Computed values

monolayer GaSe-type AlSe on a polar monolayer of CuInP2Se6, √3×√3 on 1×1 cells, rotated by 30°, the polar layer strained to fit, the polar layer's dipole away from GaSe-type AlSe, which lies on its side without the Cu by optB86b-vdW (remark: not checked against measurements) => electrostatic potential step (vacuum above minus below) -0.257 V